Simulation summary

We ran r2SCAN meta-GGA on H bound to the Si vacancy in hexagonal NbSi$_2$ [P6$_2$22] (hydrogen with 1 Si and 1 Nb in its coordination shell) (remark: not checked against measurements) and found that its E$_b$ of interstitial H to the vacancy (no ZPE, E$_b$ > 0 for attraction) is 0.87 eV and its interstitial H–vacancy binding energy including zero-point energy (positive = attractive) is 0.88 eV. When H bound to the C vacancy in hexagonal Ti$_3$SiC$_2$ [P6$_3$/mmc] (hydrogen with 6 Ti in its first coordination shell) is calculated with r2SCAN meta-GGA (remark: not checked against measurements), the E$_b$ of interstitial H to the vacancy (no ZPE, E$_b$ > 0 for attraction) is 1.26 eV and the interstitial H–vacancy binding energy including zero-point energy (positive = attractive) is 1.24 eV.